Simulation summary

Ta monomer on Rh(100)
functional: r2SCAN+rVV10
remark: the adatom is metastable, as it's lower once it enters or rearranges the surface; the program warned about an electronic state
nearest-neighbor Rh distance at the lowest-energy site: 2.41 Å
adsorption height at the most stable site, measured from the clean surface's topmost atom: 1.54 Å
Bader charge q in the most favorable site: 1.18 e
adatom spin moment magnitude (Hirshfeld) at the preferred adsorption site: 0.00 μ_B